Computed values

With PBE, we obtain for InGa5PAs5 in Cm, monoclinic (+3% biaxial strain in the (010) plane, other dimensions held) a nearest-neighbor distance averaged over all atoms of 2.522 angstrom, a shortest P–neighbor distance in the first coordination shell of 2.464 angstrom and a maximum first-shell bond length around phosphorus of 2.623 angstrom.
With PBE, we obtain for NbFeN2 in P-4m2, tetragonal (remark: doubtful) a formation enthalpy of -0.4 eV atom⁻¹.
Calculations on Pd6GeSi2 in P-6, hexagonal (+1% uniaxial strain along [0001]) with MACE-MPA-0 (machine-learned potential) yield a volume of 15 A^3/atom.
Calculations on AuAlSb4O12 in P2/m, monoclinic (-1.6% biaxial strain in the (010) plane) with PBE yield a volume of 12 A^3/atom.
With r2SCAN+rVV10, we obtain for Ba2ScBiO6 in Pmm2, orthorhombic (on the lattice of Ba2ScTaO6) a computed band-gap energy of 0.0 eV.
With AM05, we obtain for CsPbIBr2 in P4/mmm, tetragonal a computed smallest valence-to-conduction band gap at the same k-point of 1.404 eV.
With HSE06@PBE, we obtain for HfO2 in P42/nmc (-1% uniaxial strain along [001]) a computed band-gap energy of 6.4 eV. As measured, unstrained HfO2 (monoclinic, P21/c) has a band gap of 5.7 eV.
With PBEsol, we obtain for CoRuSi2Ge2 in R-3m, rhombohedral a D(E_F) of 0.313 states/eV per atom.
With TPSS, we obtain for antiperovskite MnFe3N (-1% uniaxial strain along [110]) a net spin moment of 2.2 μB per atom.
With PW91, we obtain for ScInGaN3 in P3m1, trigonal a computed band-gap energy of 1.6 eV.
Calculations on ordered Ga0.75Al0.25P in P3m1, trigonal with WC yield a hole effective mass m_h* harmonically averaged over directions of 0.284 mₑ.
With PBEsol, we obtain for ZnNiCd2F8 in Immm, orthorhombic a largest on-site spin moment of 1.673 μB.